Within r2SCAN+rVV10, the tetragonal In(001)/cubic LaRh₂(100) interface, coincidence cell 2 is found to have a work of separation of 2.74 J/m², a shortest distance across of 2.66 Å and a contact potential of 0.142 eV.
the hexagonal Be(0001)/tetragonal Ca₄Bi₂O(001) interface was studied in r2SCAN+rVV10 (remark: this method failed a lab check: work of separation), where its work of separation equals 1.01 J/m².
Pnnm Bi2O2S(021) on Pnma MoO3(100) was studied in r2SCAN+rVV10, where its work of separation equals 0.274 J/m², its shortest distance across equals 2.85 Å and its interface dipole equals -1.63 eV.
Within r2SCAN+rVV10, the hexagonal La(0001)/cubic CsPbF₃(110) interface (remark: this method failed a lab check: work of separation) is found to have a work of separation of 1.97 J/m².
the hexagonal C(0001)/hexagonal Sr₃GaN₃(0001) interface was studied in r2SCAN+rVV10 (remark: this method failed a lab check: work of separation), where its work of separation equals 0.417 J/m².
C2/m CuAl(11-2) on I4/mmm Ba2ZnN2(110) was studied in r2SCAN+rVV10 (remark: this method failed a lab check: work of separation), where its work of separation equals 1.35 J/m².
Within r2SCAN+rVV10, the monoclinic CuAl(10-1)/hexagonal CdS(10-10) interface (remark: this method failed a lab check: work of separation) is found to have a work of separation of 1.16 J/m².
the cubic BaSe(100)/cubic SrZrO₃(100) interface was studied in r2SCAN+rVV10, where its work of separation equals 0.742 J/m², its shortest distance across equals 2.81 Å and its interface dipole equals -0.0626 eV.
Within r2SCAN+rVV10, the cubic ErMg(100)/monoclinic La₂Si₂O₇(011) interface (remark: this method failed a lab check: work of separation) is found to have a work of separation of 1.25 J/m².
Within r2SCAN+rVV10, Fm-3m Ca(100) on I4/mmm Sr3Ti2O7(001) (remark: this method failed a lab check: work of separation) is found to have a work of separation of 1.48 J/m².
the orthorhombic SrBi₂Ta₂O₉(110)/tetragonal CuInSe₂(101) interface was studied in r2SCAN+rVV10, where its work of separation equals 0.831 J/m², its shortest distance across equals 2.09 Å and its interface dipole equals -0.825 eV.
Ia-3 Dy2O3(110) on P-4m2 InGaSb2(112) [zincblende (110)] was studied in r2SCAN+rVV10, where its work of separation equals 0.553 J/m², its shortest distance across equals 1.88 Å and its interface dipole equals -1.33 eV.
the cubic CsAu(110)/monoclinic HfS₃(001) interface was studied in r2SCAN+rVV10, where its work of separation equals 0.320 J/m², its shortest distance across equals 3.30 Å and its interface dipole equals -0.769 eV.
Within r2SCAN+rVV10, F-43m GaP(100) on Cmcm NaAlF4(010) is found to have a work of separation of 0.385 J/m², a shortest distance across of 2.40 Å and an interface dipole of 0.980 eV.
Within r2SCAN+rVV10, the tetragonal In(101)/hexagonal Si₃N₄(10-10) interface (remark: this method failed a lab check: work of separation) is found to have a work of separation of 1.58 J/m².
the hexagonal MoS₂(0001)/rhombohedral Al₄C₃(0001) interface was studied in r2SCAN+rVV10, where its work of separation equals 0.781 J/m², its shortest distance across equals 2.58 Å and its interface dipole equals 1.06 eV.